DFT results

1. C3≡Si• dangling bond near the Al2O3/4H-SiC(0001) interface, 0.9 Å into the 4H-SiC from interface 1, the Si face, (0001), of 4H-SiC against Al2O3, Fermi level at the VBM of 4H-SiC, against H2 molecules: HSE06 (remark: one site in one model; not checked against measurements) formation energy from the H-passivated site (charge +1) -0.18 eV, formation energy from the H-passivated site (charge 0) 1.47 eV, formation energy from the H-passivated site (charge -1) 3.99 eV
2. the reaction RhCp(CO)2* → Rh(CO)2* + (Cp)* on Rh(111) precovered with 5.1 O per nm², 1.57 nm² cell: harmonic transition-state theory on r2SCAN+rVV10//rev-vdW-DF2 (remark: the same calculation in rev-vdW-DF2 missed its lab check on clean surfaces' barriers; a lower path may have been missed; DFT didn't follow the whole path; the slab's lower magnetic state isn't used; may be too fast, as any rise to the separated fragments isn't counted) log10 of the forward rate constant in s⁻¹ (200 °C) -1.4, log10 of the forward rate constant in s⁻¹ (300 °C) 1.2, log10 of the forward rate constant in s⁻¹ (400 °C) 3.1, log10 of the reaction probability per collision from the gas (300 °C, if the layer doesn't block it) 0.0
3. hydroxylated monoclinic HfO2(-111), with 2.3 terminal OH and 2.3 bridging OH per nm², Hf atom (in C12H15HfO; bonded to O and 10 C, and to O of the surface) of the adsorbed product of the step O-Hf(MeCp)2(OMe)* + H2O → O-Hf(MeCp)2(OH)* + MeOH (earlier: Hf(MeCp)2Me(OMe) binds at O-H and loses Me as CH4), coverage 0.76 per nm²: PBEsol ΔSCF on r2SCAN+rVV10 geometries (remark: not checked against measurements; the product may have lower forms; less sure for a transition metal in a compound) core-level Hf 4f7/2 binding-energy shift (relative to Hf bonded to O and 11 C in gaseous Hf(MeCp)2Me(OMe)) 0.39 eV
4. reaction H2* + O* → OH* + H* on Mo(111): r2SCAN+rVV10//rev-vdW-DF2 (remark: not checked against measurements) reaction energy (each species adsorbed separately) -0.41 eV
5. In-Ga-Zn oxide (amorphous, 3:2:1 metal atomic ratio), In atom (bonded to 5 O; 2.71 Å from the defect) at interstitial H (charge +1; as a hydroxyl; nearest metals In at 2.5 Å, In at 2.7 Å, In at 2.7 Å, In at 2.9 Å and Ga at 2.9 Å): HSE06 on r2SCAN geometries (remark: such values missed their lab check, which had only other elements; a learned potential made the glass) quadrupole coupling C_Q of ¹¹⁵In 210 MHz
6. gaseous Mo(OH)3, name: trihydroxomolybdenum: PBE0-D3(BJ)//ωB97X-D3(BJ) (remark: not checked against measurements) vertical ionization energy 8.37 eV, vertical electron affinity 0.43 eV, adiabatic electron affinity 0.65 eV, anion vertical detachment energy 0.79 eV
7. breakup of surface-bound SiHBr into surface-bound SiBr and H fragments on (021)-oriented, Si-terminated C49 TiSi2 (crystal axes chosen so that a < c < b): rev-vdW-DF2 Si-H distance in the transition state (breaking bond) 2.16 Å, magnitude of the transition state's imaginary frequency (rigid slab) 660 cm-1, net Bader charge on the adsorbate in the transition state -0.54 e, zero-point correction to the forward barrier -0.08 eV
8. N2O/a-Si3N4 (4.3 NH2 nm⁻², 4.3 NH nm⁻²), coverage 0.86 × 10¹⁴ cm⁻², molecular state: rev-vdW-DF2//r2SCAN+rVV10 (remark: not checked against measurements; one small patch, and a learned potential made the glass; the surface is metastable, as it has a lower form) adsorption energy (negative if bound) -0.32 eV
9. elementary step CH3C(CH)O* + * → CH3CO* + CH* on W(110): rev-vdW-DF2 (remark: not checked against measurements) reaction energy (each species adsorbed separately) -0.80 eV
10. reaction RuO(dmbd)* → RuO* + dmbd* on Ru(10-15), dmbd: 2,3-dimethylbutadiene: r2SCAN+rVV10//rev-vdW-DF2 (remark: this method puts whole depositions too far uphill) reaction energy (each species adsorbed separately) -0.62 eV
11. the reaction OSiO* → SiO* + O* on Al/Rh-terminated RhAl(110): harmonic transition-state theory on rev-vdW-DF2 (remark: this method missed its lab check on barriers) log10 of the forward rate constant in s⁻¹ (200 °C) 3.3, log10 of the forward rate constant in s⁻¹ (300 °C) 5.0, log10 of the forward rate constant in s⁻¹ (400 °C) 6.1, log10 of the backward rate constant in s⁻¹ (300 °C, per site at unit coverages) 8.6
12. a 5-atom Ir cluster on α-cristobalite SiO2(101) with 4.9 Cl per nm²: r2SCAN+rVV10 (remark: this method missed its lab check; reactions weren't searched for, so a lower one may exist) energy of a form that breaks surface bonds, relative to the lowest intact form -3.26 eV